{"compound": "Pd5AuIn3", "space_group": "P63/mcm", "system": "zinc substitutional on palladium (14-fold site), 1 out of 20", "method": "r2SCAN", "mean density of states in a window of roughly ±0.4 eV centred on E_F [states/eV per atom]": 0.339}
{"compound": "In8P7As", "space_group": "Pmmm", "method": "HSE06", "mean density of states in a window of roughly ±0.4 eV centred on E_F [states/eV per atom]": 0.370}
{"compound": "Sr5Si2As", "space_group": "I4/mcm", "system": "neutral vacancy on the strontium sublattice (8-fold site), 32 atoms per supercell", "method": "r²SCAN+SOC", "mean density of states in a window of roughly ±0.4 eV centred on E_F [states/eV per atom]": 0.399}
{"compound": "MnFeNi2", "space_group": "P4/mmm", "system": "neutral hydrogen interstitial, 32 atoms per supercell", "method": "r²SCAN-L", "mean density of states in a window of roughly ±0.4 eV centred on E_F [states/eV per atom]": 0.829, "net spin magnetisation per cell [μB]": 0.001, "largest on-site spin moment [μB]": 3.319}